| Formula | Space group | System | Functional | Remark | N(E_F) [states/(eV atom)] |
|---|---|---|---|---|---|
| intermetallic NiAl | Pm-3m, #221 | random distribution of S on the Al sublattice, concentration 12% on the aluminum sublattice, 6.1 per 100 sites overall | r2SCAN on PBEsol geometries | many defects may have changed form on relaxing; not fully relaxed | 0.37 |
| intermetallic RuAl | Pm-3m, #221 | random distribution of Ti on the Al sublattice, concentration 12% on the aluminum sublattice, 6.1 per 100 sites overall | r2SCAN on PBEsol geometries | - | 0.74 |
| WC | P-6m2 | randomly placed Ru atoms on W sites, 2.9 per 100 lattice sites, or 6% of the W sites | LDA on PBEsol geometries | - | 0.13 |
| cobalt silicide CoSi2 | Fm-3m, #225 | random distribution of In on the Si sublattice, concentration 18% on the silicon sublattice, 12.1 per 100 sites overall | LDA on PBEsol geometries | - | 0.41 |
| nickel silicide NiSi2 | Fm-3m, #225 | random distribution of Cl on the Si sublattice, concentration 9% on the silicon sublattice, 5.8 per 100 sites overall | LDA on PBEsol geometries | many defects may have changed form on relaxing | 0.29 |
| intermetallic Os2Al3 | I4/mmm, #139 | unsupported (101) film with a thickness of 0.67 nm, made, 11-layer slab, Al-terminated on both sides, outermost Al–Al interlayer spacing 0.59 Å before relaxation | r2SCAN | - | 0.452 |
| intermetallic Al3Sc | Pm-3m, #221 | random distribution of Ru on the Al sublattice, concentration 4% on the aluminum sublattice, 2.9 per 100 sites overall | LDA on PBEsol geometries | - | 0.38 |